Calculated properties

Compound & Symmetry & Case & Theory & Remark & Result \\
\hline
α-GaPO4 & P3121 & v_O, Wyck. 6c, x/a = 0.09, y/b = 0.68, z/c = 0.27 & r²SCAN with HSE06 band edges & further charges may be stable & (2+/0) charge transition level above the VBM 2.52 eV; (2+/0) charge transition level below the CBM 4.16 eV \\
Ca6Bi2AsP & P21/c & Pr_Ca, site multiplicity 4, Wyckoff letter e, coordinates 0.25 0.69 0.05 & HSE & further charges may be stable; 4f levels left out & (+/0) charge transition level above the VBM 1.37 eV; (+/0) charge transition level below the CBM 0.00 eV \\
CdTe & - & Ag_Cd–As_Te & HSE & - & total magnetic moment in charge state +2 0 Bohr magnetons; total magnetic moment in charge state -1 1 Bohr magnetons; total magnetic moment in charge state -2 0 Bohr magnetons \\
AgBi3O6 & P2/m & (10-1) surface, ending in half a plane of Bi over 2 O, from the bulk band edges & r²SCAN & - & VBM depth below vacuum 5.49 eV \\
alpha-Sr2P2O7(001) surface & - & terminated by O (out of 3 O), with P, O, 2 O (out of 3 O) and Sr beneath & r²SCAN & - & perpendicular relaxation of the outermost oxygen atoms away from the slab's central plane -0.07 Å \\
1T-SnSeS & - & Sb_Sn, under the most favorable growth conditions for the defect & r²SCAN+rVV10 with HSE06 band edges & - & formation energy (charge +1, Fermi level at VBM) -0.47 eV \\
Sc2SeS2(103) surface & Immm & S-terminated, with Sc2Se beneath, from the bulk band edges & r²SCAN & - & E_vac − E_CBM 4.25 eV \\
Cu2ZnGeTe4 & I-4 & Al on Ge's site & r²SCAN+rVV10 with HSE06 band edges & - & (0/-) charge transition level above the VBM 0.02 eV; (0/-) charge transition level below the CBM 0.53 eV \\
1T-SnS2 & - & S_i, under the most favorable growth conditions for the defect & r²SCAN+rVV10 with HSE06 band edges & - & formation energy (charge +4, Fermi level at VBM) -1.27 eV; formation energy (charge +3, Fermi level at VBM) -0.96 eV; formation energy (charge +2, Fermi level at VBM) -0.50 eV; formation energy (charge +1, Fermi level at VBM) 0.43 eV; formation energy (charge 0, Fermi level at VBM) 1.38 eV \\
TbPtSb & F-43m & Te_Sb & r²SCAN with HSE06 band edges & further charges may be stable; 4f levels left out & (+/0) charge transition level above the VBM 0.81 eV; (+/0) charge transition level below the CBM 0.00 eV \\
BaPdAl & P4/nmm & - & r²SCAN+rVV10 & - & E_exfol 32.2 meV/Å²; per-atom exfoliation energy 98 meV atom⁻¹; Fermi-level DOS of the isolated layer 0.71 per eV per atom; Φ_monolayer 2.12 eV; monolayer thickness between outermost atomic centers 5.81 Å \\
TbAgAs2 & Pnma & neutral v_Ag, Ag-rich regime & r²SCAN & - & defect formation enthalpy ΔH_f 0.54 eV \\
Zr8O3N & C2/m & (110) surface, ending in 2 O over 2 Zr & r²SCAN & - & electron work function 3.79 eV \\
ScAlTeO6 & P-31c & v_O, under the most favorable growth conditions for the defect & r²SCAN with HSE06 band edges & further charges may be stable & formation energy for E_F in the middle of the band gap 2.05 eV \\
CuHg2InSe4 & Cm & - & r²SCAN+rVV10 & - & shortest Cu–Se bond length 2.41 Å; shortest Hg–Se bond length 2.59 Å; shortest In–Se bond length 2.59 Å \\
RbYS2 & R-3m & (10-14) surface, ending in S over RbY, from the bulk band edges & HSE & - & VBM depth below vacuum 5.26 eV \\
K4Na2Si6O15 & C2/c & - & r²SCAN with HSE06 band edges & only lower bounds & n-type pinning energy below the conduction band minimum 0.25 eV \\
ordered CoGa0.75Al0.25(100) surface & P4/mmm & Ga3Al-terminated, with 4 Co beneath and, on the other side, terminated by 4 Co, with Ga3Al beneath & r²SCAN & - & mean surface excess energy per unit area 2.36 J m⁻²; average of the principal surface stresses (mean of both faces, tension positive) 2.6 N/m \\
Ag2ZnIn2S5 & Cm & substitutional vanadium impurity at the Zn site, under the most favorable growth conditions for the defect & r²SCAN with HSE06 band edges & further charges may be stable & formation energy for E_F in the middle of the band gap 0.71 eV \\
rutile SnO2 & - & In_Sn–In_Sn & HSE & - & E_bind (> 0 is attractive) for (In_Sn–In_Sn)^+ from In_Sn^0 + In_Sn^+ 0.25 eV; E_bind (> 0 is attractive) for (In_Sn–In_Sn)^0 from In_Sn^0 + In_Sn^0 0.32 eV; E_bind (> 0 is attractive) for (In_Sn–In_Sn)^- from In_Sn^- + In_Sn^0 0.23 eV; E_bind (> 0 is attractive) for (In_Sn–In_Sn)^2- from In_Sn^- + In_Sn^- -0.39 eV \\
BiSb3Se6 & P21/m & N on Se's site, site 2e at 0.61 0.25 0.44, in the growth that favours it most & r²SCAN+rVV10 with HSE06 band edges & - & formation energy (charge +1, Fermi level at VBM) 3.31 eV; formation energy (charge 0, Fermi level at VBM) 2.85 eV; formation energy (charge -1, Fermi level at VBM) 2.85 eV \\
Eu8In3(1-10) surface & P-1 & Eu-terminated, with Eu3In2 beneath & r²SCAN & - & atom-projected moment m of the Eu atoms closest to the surface 7.07 Bohr magnetons \\
FeAs4 & C2221 & P_As, 8c site at fractional coordinates (0.22, 0.48, 0.7), growth optimized for forming this defect & r²SCAN with HSE06 band edges & - & formation energy (charge 0, Fermi level at VBM) 0.25 eV \\
Ag2Al2Te3S & C2 & S_Al & r²SCAN+rVV10 with HSE06 band edges & further charges may be stable & zero-phonon transition energy for hole capture by the q = -2 defect 1.49 eV; relaxation energy for hole capture in charge state -2 0.28 eV; mean phonon energy ħω for hole capture at q = -2 14 meV; classical barrier ΔE_b for non-radiative hole capture in the -2 charge state 1.28 eV; E_em (radiative h⁺ capture, initial charge -2) 1.21 eV; emission FWHM at 300 K for hole capture in charge state -2 0.29 eV \\
Al4SnO7 & Pmn21 & (110) surface, ending in Al over O, from the bulk band edges & r²SCAN & - & VBM depth below vacuum 7.08 eV \\
Tb3WO6(BO3) & P63 & Zr_Tb & r²SCAN with HSE06 band edges & further charges may be stable; 4f levels left out & (+/0) charge transition level above the VBM 3.95 eV; (+/0) charge transition level below the CBM 0.91 eV \\
Al5C3N & P63/mmc & C_i & r²SCAN with HSE06 band edges & - & (+/0) charge transition level above the VBM 1.07 eV; (+/0) charge transition level below the CBM 1.24 eV; (0/-) charge transition level above the VBM 1.59 eV; (0/-) charge transition level below the CBM 0.73 eV; (-/2-) charge transition level above the VBM 1.68 eV; (-/2-) charge transition level below the CBM 0.63 eV \\
Ba2Sn0.222Zr0.778O4 & I4/mmm & random alloy & r²SCAN & - & volume per atom 16.8 Å³/atom \\
EuSi6(001) surface & Cmcm & terminated by a half-occupied layer of Eu, with Si beneath & r²SCAN & - & surface energy γ 0.76 J m⁻² \\
c-In2O3 & - & F_O–F_i & PBE0 & F_i can rearrange into a lower defect & E_bind (> 0 is attractive) for (F_O–F_i)^+ from F_O^+ + F_i^0 0.18 eV; E_bind (> 0 is attractive) for (F_O–F_i)^0 from F_O^+ + F_i^- 0.87 eV \\
In2VF6 & P21/c & - & r²SCAN & - & ΔE_f -2.62 eV per atom \\
LaVO4 & P21/c & Va_V & HSE & - & (-/2-) charge transition level above the VBM 3.04 eV; (-/2-) charge transition level below the CBM 2.11 eV; (2-/3-) charge transition level above the VBM 3.15 eV; (2-/3-) charge transition level below the CBM 2.00 eV; (3-/5-) charge transition level above the VBM 3.56 eV; (3-/5-) charge transition level below the CBM 1.59 eV \\